First-principles data

compound & symmetry & method & remark & total magnetic moment per atom [μB per atom] \\
\hline
hexagonal BN & - & r2SCAN+rVV10 & - & 0.00 \\
CdGaSbS & R3m, #160 & r2SCAN meta-GGA & - & 0.00 \\
SiTe$_2$ & P2$_1$/c, #14 & r2SCAN+rVV10 & - & 0.00 \\
AlVO3 & R-3 & r2SCAN+U & the magnetic order is undecided & 0.00 \\
TiMoN$_2$ & P$\bar{6}$m2, #187 & r2SCAN meta-GGA & the magnetic order is undecided & 0.08 \\
trirutile V$_2$WO$_6$ & - & r2SCAN meta-GGA & - & 0.00 \\
LaThSi$_3$ & Cmcm, #63 & r2SCAN meta-GGA & - & 0.00 \\
LaNiAs$_2$ & I$\bar{4}$m2, #119 & r2SCAN meta-GGA & - & 0.00 \\
PrTiN$_2$ & R$\bar{3}$m, #166 & r2SCAN meta-GGA & 4f moments left out & 0.00 \\
Hg$_3$Te$_2$Cl$_2$ & I2$_1$3, #199 & r2SCAN+rVV10 & - & 0.00 \\
CaLaNiFeO$_6$ & Pc, #7 & r2SCAN meta-GGA & - & 0.50 \\
Pb$_4$SnTeS$_4$ & R3m, #160 & HSE06+D3 & - & 0.00 \\
ScCo3SiC & P6/mmm & r2SCAN meta-GGA & - & 0.00 \\
K$_2$HgGeSe$_4$ & I$\bar{4}$2m, #121 & r2SCAN meta-GGA & - & 0.00 \\
PaNiP & P6$_3$/mmc, #194 & r2SCAN meta-GGA & - & 0.00 \\
Ca$_2$HgSb & Amm2, #38 & r2SCAN+rVV10 & - & 0.00 \\
Fe$_7$Ga$_3$ & C2/m, #12 & r2SCAN meta-GGA & - & 1.77 \\
Sm2Ir2Al & Immm & r2SCAN meta-GGA & 4f moments left out & 0.00 \\
Ni$_4$Au$_2$Si$_7$ & P$\bar{4}$m2, #115 & r2SCAN meta-GGA & - & 0.00 \\
BaB$_4$S$_7$ & Pmn2$_1$, #31 & HSE06 hybrid DFT & - & 0.00 \\
Hf$_3$Co$_4$Ge$_2$Si$_2$ & Immm, #71 & r2SCAN meta-GGA & - & 0.18 \\
cubic spinel Zn$_2$GeO$_4$ & - & r2SCAN meta-GGA & - & 0.00 \\
NaSi & C2/c, #15 & r2SCAN meta-GGA & - & 0.00 \\
AgHg$_4$ & Im$\bar{3}$m, #229 & r2SCAN meta-GGA & - & 0.00 \\